With PBEsol on r2SCAN geometries, we obtain for the point defect Os$_{\mathrm{Ta}}$ in TaC [Fm$\bar{3}$m] (chemical-potential range limited by precipitation of the pure elements or by vacancies forming spontaneously, without other compounds as competing phases) (remark: not checked against measurements) a solution energy of Os under Ta-rich conditions, relative to bulk Os of 3.01 eV and a solution energy of Os under C-rich conditions, relative to bulk Os of 2.58 eV.
With ωB97M-V/SMD//B3LYP-D4, we obtain for the second intermediate in the aqueous cleavage of the Si-Si bond of SiH2(SiH3)-SiH3 (a cluster model of silicon) by OH⁻ (2 further explicit waters, etchant at 1 mol/L, associative path; at this point: with the bond broken and a new group on the center) a WBI(Si–Si_leaving) of 0.03, a charge of the central Si in Knizia's intrinsic atomic orbital scheme of 0.84 e, a partial charge on the leaving silicon from intrinsic atomic orbital analysis of -0.25 e and a Si-O WBO (newly formed bond) of 0.75.
Calculations on Bi$_{\mathrm{Si}}$-Bi$_{\mathrm{Si}}$ in Si (spin magnetic moments of 1 and 0 μB in charge states +1 and 0, respectively) with DD-r2SCAN + one-dimensional multiphonon theory with HSE06 coupling (remark: one charge is never the lowest (negative U); it has rearranged away from the named sites; the pair isn't bound at some charges; one vibration describes it poorly; from an extrapolated curve; such values missed their lab check badly, and real capture can be far faster) yield a hole-capture cross section of the 0 charge state at 300 K, direct multiphonon process of 2e-24 cm².
With PW6B95-D3(BJ)//ωB97X-D3(BJ), we obtain for the gas-phase ligand exchange Ti(CH3)2Cp2 + SiH3N(CH3)2 → Ti(N(CH3)2)(CH3)Cp2 + SiH3CH3 (remark: not checked against measurements) an enthalpy of activation at 298 K (singlet pathway, from separated reactants) of 134.5 kJ/mol.
With HSE06+D3(BJ)//r2SCAN+rVV10, we obtain for Mn_6/GaAs(110) (clean surface) (lowest-lying isomer found, unreacted with the support) (remark: the same calculation in r2SCAN+rVV10 missed its lab check; includes a change of depth between the clusters; a larger cell may hold a lower, longer shape; rests on an intact structure that is metastable against reacting with the surface; its magnetic state differs between methods; the flat form isn't level) a splitting energy into 4-atom + 2-atom adsorbed clusters of 0.69 eV.
With r2SCAN+rVV10, we obtain for a loss peak (mostly the rock of CH3 bonded to N) in the infrared difference spectrum (after less before, reacting groups only, field normal to the surface, 20 cm-1 line width) of the step N-Hf(NH2)(NMe2)2* + NH3 → N-Hf(NH2)2(NMe2)* + HNMe2 (earlier: Hf(NMe2)4 binds at N-H and loses NMe2 as HNMe2, then NH3 replaces the grafted group's NMe2 with NH2, releasing HNMe2) on β-Si3N4(0001) with 6.0 NH2 and 6.0 NH per nm² (1.5 nm² cell) (remark: such values missed their lab check in r2SCAN+rVV10; the product may have lower forms) a wave number (harmonic) of 1269 cm-1.
Calculations on perovskite-phase BaZrO$_3$ with 1 aluminum and 1 tantalum co-substituted for zirconium in every 8 formula units (lowest arrangement found, stress-free, space group Pm-3m, pseudocubic axes a ≤ b ≤ c, single domain at 0 K and fixed strain) with r2SCAN+rVV10 with PBEsol's Born charges and ε∞ (remark: not checked against measurements) yield an effective dielectric constant along the c axis over a ±1 MV/cm field range of 48.3, a field-induced polarization at 1 MV/cm along the c axis of 4.19 μC/cm2 and a dielectric energy density at an applied field of 1 MV/cm in the c direction of 2.06 J/cm³.
With HSEsol, we obtain for Lu$_{\mathrm{Hf}}$-Ta$_{\mathrm{Hf}}$ in monoclinic HfO$_2$ (lowest-energy configuration for each charge state) (remark: not checked against measurements) a (0/+) CTL above the VBM of 0.25 eV, a pressure dependence of the (+1/0) level above E$_V$, d(E$_T$ − E$_V$)/dP of 6 meV/GPa and a ∂(E$_{CBM}$ − ε(+1/0))/∂P of 6 meV/GPa.
With r2SCAN meta-GGA, we obtain for a regular La-O bond near the interface of amorphous La2O3 on amorphous SiO2 (0.1 Å into the amorphous SiO2 from interface 1, total charge 0, reaction: La-O + H2O → La-OH + H-O) (remark: one path at one site in one model; the bonds that change differ from those named; an end point may not be fully relaxed; not checked against measurements) an E$_{TS}$ − E$_{IS}$ of 2.72 eV, a reverse activation energy of 0.16 eV and a reaction energy of 2.56 eV.
Calculations on one Zr atom on free-standing monolayer 1H-MoSe2 with a vacancy of one Mo and three of its Se neighbours (cut from the upper face) (at the transition state for passing through) with r2SCAN+rVV10 yield a height above the mid-plane of the sheet of -1.67 angstrom, a net Bader charge of Zr of 1.51 e, a Hirshfeld spin moment of Zr of 0.02 μ_B, a net spin moment of 0.0 μ_B, a shortest Zr–Se interatomic distance of 2.57 angstrom and a shortest Zr–Mo interatomic distance of 2.75 angstrom.
Calculations on C_i near the SiO$_2$/4H-SiC(0001) and (000-1) interfaces (structure model 3) (interface 2, 4H-SiC (000$\bar{1}$) (C face)/amorphous SiO$_2$, d = 5.0 Å into the SiO$_2$, in the +2 charge state bonded to 1 O + 1 Si, in the -2 charge state to 1 O + 2 Si) with HSE06 hybrid DFT (remark: one site in one model; a metastable level; includes a wider rearrangement of the stack; this method missed its lab check) yield an E(+1/0) − E$_V$ in terms of the 4H-SiC valence band edge of 0.09 eV, an E$_{CBM}$ − ε(+1/0) in 4H-SiC of 3.05 eV, a thermodynamic charge-state transition energy (+1/0) measured from the valence band top of amorphous SiO$_2$ of 2.59 eV and a CTL (+1/0) depth below the a-SiO$_2$ CBM of 4.89 eV.
With HSE06 hybrid DFT, we obtain for the point defect Li$_{\mathrm{Al}}$ in AlN (charge 0, spin 1, about Cs symmetry, nucleus: Al with 4 N at 1.87 to 1.89 Å, 1.89 Å from the atom with the most spin, mean of 2 alike) (remark: the sign means little, as η is near 1) a quadrupole coupling constant C$_Q$(²⁷Al) of -3.75 MHz and an asymmetry of the EFG tensor of 0.96.
Calculations on the reaction CH3OH* → CH3O* + H* on Ir(211) precovered with 1.6 (EtCp) per nm² (1.82 nm² cell) with harmonic transition-state theory on RPBE//rev-vdW-DF2 (remark: any barrier to entering the layer is left out) yield a log10 of the reactive sticking coefficient at 300 °C, neglecting site blocking by the layer of -5.6.
Calculations on a Ga atom (bonded to 6 O; 3.50 Å from the defect) at an O vacancy holding one H (charge +1; as H on metal; the missing O was bonded to 2 In and 2 Ga; nearest metals Ga at 1.8 Å, Ga at 2.6 Å, In at 2.7 Å, Ga at 3.5 Å and Ga at 3.5 Å) in amorphous InGaO_x (In/Ga = 2/1) with r2SCAN meta-GGA (remark: such values missed their lab check; a learned potential made the glass; includes a lasting rearrangement of the glass) yield a ⁷¹Ga quadrupolar coupling constant C_Q of -8.7 MHz and an asymmetry η$_Q$ of the quadrupole coupling tensor of 0.23.
With RPBE//rev-vdW-DF2, we obtain for chd adsorbed on Mo(110) precovered with 5.3 I per nm² (1.12 nm² cell, chd: 1,3-cyclohexadiene) (remark: the same calculation in rev-vdW-DF2 missed its lab check on clean surfaces; the layer rearranges into a higher form than its reference, and a lower one may exist) a ΔE$_{ads}$ (negative for stable adsorption) of 1.89 eV and an adsorption energy relative to that on the clean surface (positive = destabilized) of 2.89 eV.
With r2SCAN molecular dynamics, we obtain for the Ga primary knock-on atom (PKA) in GaN [P6$_3$mc] (one trajectory in a 192-atom wurtzite supercell at 0 K, primary knock-on atom bound to 4 N and given 51.4 eV of kinetic energy, impulse approx. 3° from [10$\bar{1}$0] and 59° from aiming at a bonded neighbour, launch line offset 0.6 Å from the N atom 3.7 Å ahead) a time of maximum potential energy of 104.9 fs, a recoil atom displacement at peak potential energy of 4.69 angstrom, a d$_{min}$(Ga–Ga) reached in the cell of 1.73 angstrom, a minimum Ga–N distance reached in the cell of 1.44 angstrom and a d$_{min}$(N–N) reached in the cell of 1.30 angstrom.
With rev-vdW-DF2, we obtain for atomic F on the Si-terminated NiSi2(111) surface (the most weakly bound atom of an adsorbed layer of 5.9 F atoms/nm² (3 per cell), with the others left on the surface, most stable site) a vertical position of F above the clean surface's outermost atoms of 1.76 angstrom, a minimum F–Si interatomic distance of 1.62 angstrom, a distance between F and its nearest F neighbour in the adsorbed layer of 3.82 angstrom and a net Bader charge of F of -0.82 e.
Calculations on a vanadium dopant on an aluminum site in rhombohedral LaAlO$_3$ [R$\bar{3}$c] (spin magnetic moments of 1 and 2 μB in charge states +1 and 0, respectively) with r2SCAN + one-dimensional multiphonon theory with HSE06 coupling (remark: the carrier changes its orbital on the way; from an extrapolated curve; other routes probably dominate; depends on where the coupling is taken; such values missed their lab check badly, and real capture can be far faster) yield an electron capture cross-section σ$_n$ at 300 K via direct multiphonon emission, defect charge q = +1 before capture of 2.2e-18 cm².
Calculations on the reaction O-H* + O-Zr(NEtMe)3* → (O)2Zr(NEtMe)2* + HNEtMe (later ligand exchange; following O-H* + Zr(NEtMe)4 → O-Zr(NEtMe)3* + HNEtMe; the grafted Zr is bonded to one O and two OH of the surface) on hydroxylated α-Al$_2$O$_3$(0001) surface bearing 15.3 bridging OH per nm² (cell area 1.37 nm²) with HSE06-D3(BJ)//r2SCAN+rVV10 (remark: r2SCAN+rVV10 missed its lab check on barriers) yield an activation energy of 0.05 eV and an activation barrier for the reverse reaction, starting from the adsorbed products of 0.28 eV.
With HISS + transition-state theory with r2SCAN prefactors, we obtain for a single O$_2$ molecule in an interstitial position in amorphous Ga$_2$O$_3$ (average over sites adjacent to voids) (remark: a learned potential made the glass; not checked against measurements; only 4 of 8 sites gave a value; it may sooner change its charge at most sites; a lower hop is often missed; one hop doesn't show how mobile it is) a log10 k for the minimum-barrier hop of O$_2$ to a new site (k in s⁻¹), q = 0, at 100 °C of -27.9, a log10 k for the minimum-barrier hop of O$_2$ to a new site (k in s⁻¹), q = 0, at 250 °C of -16.4 and a log10 k for the minimum-barrier hop of O$_2$ to a new site (k in s⁻¹), q = 0, at 400 °C of -10.1.
With r2SCAN on r2SCAN+rVV10 geometries, we obtain for an N atom (in C8H21N2Si; bonded to H, C and Si; donating an H bond to O) of reacted SiH2(NHtBu)2 (split into C8H21N2Si (on Cu and O) and OH (with O from the slab, with no bond to the surface)) on clean (111)-oriented Cu$_2$O surface (adsorbed at a surface density of 0.81 × 10¹⁴ per cm²) (remark: another termination may be more stable; the surface is metastable, as it has a lower form; includes a rearrangement of the slab; other products may be lower) a ground-state Bader charge of N of -1.63 e, a Bader atomic charge q(N) in the core-hole final state, hole charge counted of -1.39 e and a screening electrons gained by the adsorbate with the core hole (Bader count, which overstates charge transfer) of 0.20.
With r2SCAN+rVV10, we obtain for the etch step ClF3(g) → ClF2 (on 1 As and 1 In) + F (on 1 In) (ClF3 breaking its Cl-F bond) on (110) face of InAs with no preadsorbed species (cell area 1.57 nm²) a dipole change Δμ per cell along the outward surface normal (adsorbed-product state minus starting surface) of -0.35 e Å.
With r2SCAN meta-GGA, we obtain for Ta substituting for Ni at the Σ3 (111)[1-10] symmetric tilt grain boundary in CsCl-type NiAl (one solute atom per 0.57 nm²) (remark: not checked against measurements) a solute binding energy at the most stable site relative to a substitutional site in bulk NiAl, negative if bound of -0.72 eV.
Calculations on sphalerite-structure ZnO:(Li,Y) with 16.7 at.% Li and 16.7 at.% Y relative to all cations (fully relaxed, single Zn$_{32}$Li$_8$Y$_8$O$_{48}$ SQS) with HSE06 on r2SCAN+rVV10 geometries (remark: this method missed its lab check) yield a theoretical band gap E$_g$ (counting any defect levels) of 3.2 eV.
With rev-vdW-DF2//r2SCAN+rVV10, we obtain for the reaction O-H* + WF6 → O-WF5* + HF (first ligand exchange) on hydroxylated hexagonal La2O3(0001), with 10.0 OH per nm² (1.20 nm² cell) (remark: not checked against measurements; a more strongly bound state lies off this path; other bonds change too) a binding energy before reaction (negative if bound) of -2.82 eV.
Calculations on Mg on Hf's site next to a vacancy of O in HfZrO4 [Pc] (polar orthorhombic phase, Hf and Zr in alternate (001) planes, charge +1, spin 1/2, on the O site with 2 Hf and 1 Zr at a mean 2.11 Å, about C1 symmetry, nucleus: Zr with 7 O at 2.10 to 2.22 Å, 2.15 Å from the atom with the most spin) with PBEsol on HSE06 geometries (remark: this charge is never the stable one; the isotropic part lacks core polarization) yield an anisotropic component (A∥ − A$_{iso}$)/2 of the ⁹¹Zr hyperfine tensor of 0.41 MHz.
Calculations on the reaction O-H* + Si2Cl6 → O-SiCl3* + SiHCl3 (first ligand exchange; SiCl3 = trichlorosilyl) on SiO$_2$ (amorphous, OH coverage 4.1 nm⁻²) (cell area 1.45 nm²) with transition-state theory on rev-vdW-DF2//r2SCAN+rVV10 (remark: r2SCAN+rVV10 missed its lab check on barriers; a lower path may exist; one patch of a glass that a learned potential made) yield a log10 of the rate constant (s⁻¹) for reaction from the adsorbed state at 300 °C of -1.3 and a log10 of the rate constant (s⁻¹) for reaction from the adsorbed state at 400 °C of 0.6.
Calculations on crystalline InAlP$_2$ (P-4m2) with 6.8×10²⁰ cm⁻³ of Be impurities at 6.25% In-site occupancy (ordered alloy, neutral dopants in a periodic supercell, undoped r2SCAN lattice parameters, without SOC) with TASK on r2SCAN geometries (remark: not checked against measurements) yield a VBM shift upon doping, with host-core alignment of 0.056 eV, an unfolded weight at the valence band edge E$_v$ of 98 %, an atom-projected weight of Be at the valence band edge E$_V$ of 0.5 %, a host-core-aligned shift of the conduction band minimum (CBM) with doping of 0.069 eV, an unfolded spectral weight of the conduction band minimum of 99 % and a Be-projected weight of the conduction-band edge of 0.8 %.
Calculations on Ge$_{\mathrm{C}}$-O$_{\mathrm{C}}$ in C [Fd$\bar{3}$m] (charge -2, Cs symmetry, further mode above the host's phonon bands: the only one, largest on a C with 4 C as neighbours) with r2SCAN meta-GGA yield a wave number within the harmonic approximation of 1390 cm-1.
With LAK on r2SCAN geometries, we obtain for a Zn atom (bonded to 4 O; 3.83 Å from the defect) at an O vacancy (charge 0; the missing O was bonded to 1 In and 2 Zn; nearest metals Zn at 1.2 Å, In at 1.8 Å, Zn at 2.5 Å, Zn at 3.3 Å and Zn at 3.3 Å) in amorphous oxide with a metal composition of In:Ga:Zn = 2:1:3 (remark: such values missed their lab check; a learned potential made the glass) a ⁶⁷Zn NMR quadrupolar coupling parameter C_Q of 25.4 MHz.
Calculations on an N atom (bonded to 3 Si at 1.69 to 1.79 Å; 4.5 Å from the defect's centre; 0.7 Å into the amorphous Si2N2O from the interface) at an N vacancy (charge -1; 3.2 Å into the amorphous Si2N2O from the interface) in a stack of Si2N2O on Si(001) with HSE06 ΔSCF (remark: atoms' shifts narrowly missed their lab check; one small model of the interface) yield a N 1s chemical shift from the average binding energy in the bulk-like region of the amorphous Si$_2$N$_2$O in the absence of the defect of -0.62 eV.
With r2SCAN-D4//ωB97X-D3(BJ), we obtain for the pre-reactive complex for the protonolysis reaction TaBr$_5$ + H$_2$O$_2$ → Ta(OOH)Br$_4$ + HBr in the gas phase (multiplicity = 1) (remark: not checked against measurements) an enthalpy relative to the separated reactants at 298 K of -66.0 kJ/mol.